DFT results

Task: estimate the r²SCAN+rVV10 result for the RuCu₂Al₃(110) surface (space group P4/mmm, tetragonal) (12.8 Å slab).
Answer: electronic density of states near the Fermi level (within about 0.2 eV) 0.291 states/eV per atom

Q: What does PET-MAD-S 1.6 (machine-learned potential) give for a Ga-for-Ge substitution (Ga_Ge) in Hf₃Ge (space group P1, triclinic) (substituted fraction x = 1/8)?
A: The substitutional energy is 0.80 eV.